## MnSc2Ge2(100) in P4/mbm, no. 127, 6.5 Å film
PET-OMat-S (machine-learned potential) results
remark: not the ground state
surface energy: 1.59 J/m^2

## Ni2Co3Si10 in I4/mmm, no. 139, Zn_{Si} center (site 1 of 3), 5% Zn
r²SCAN+rVV10 results
mean density of states in a window of roughly ±0.4 eV centred on EF: 0.258 states/eV per atom

## GaZr4N3 in P6_3/mmc, no. 194, V_{Ga}^× center, 48-atom cell, from the pure elements
r²SCAN+rVV10 results
remark: doubtful: it includes the strain energy of another functional's geometry
formation energy E_f: 3.21 eV

## FeLaBa2O6 in Fm-3m, no. 225
r²SCAN+rVV10 results
remark: not the ground state
highest spin magnetic moment among all atomic sites: 2.550 μB

## Al3InMg2O8 in C2/m, no. 12, Co_{Al} center (4-fold site), 1 in 6
DFT-PBEsol results
substitution energy E_sub: 6.03 eV

## Mo2WNbSi2Ge6 in Imm2, no. 44
SevenNet-l3i5 (machine-learned potential) results
isotropic shear modulus μ (Hill approximation): 81.17 GPa
Hill-averaged Young's modulus: 209.3 GPa
highest zone-center phonon frequency of the computed cell: 340.6 cm^-1
Poisson's ratio (Voigt–Reuss–Hill average): 0.289
polycrystalline longitudinal elastic wave velocity vl: 5.586 km/s
transverse acoustic velocity vT in polycrystalline form: 3.040 km/s

## Co2Mo2W(110) in I4mm, no. 107, 10.9 Å film
DFT-HSE06 results
mean density of states in a window of roughly ±0.2 eV centred on EF: 0.399 states/eV per atom
spin polarization near the Fermi level: -8.09 %
highest spin magnetic moment among all atomic sites: 1.938 μB

## Ga5CdIn2Se6S2 in R3m, no. 160, close pair
SevenNet-l3i5 (machine-learned potential) results
remark: doubtful: it includes the strain energy of another functional's geometry
defect–defect interaction energy (negative if attractive): -0.030 eV